First-principles data

Calculations on La_Hf in an amorphous-HfO2 stack with TiN(001) electrodes on both sides (amorphous HfO2 region, 8.5 Å away from the last atomic plane of the electrode at interface 2, bonded to 6×O, 8.6×10¹³ cm⁻²) with hybrid DFT (HSE06) (remark: one site in one model) yield a q at EF of the electrode of -1 e, a number of electrons the electrode gains from the defect, from Bader analysis of -0.42, a nearest-neighbor distance of the La atom, to O of 2.26 Å and a Bader charge of the La atom of 2.22 e.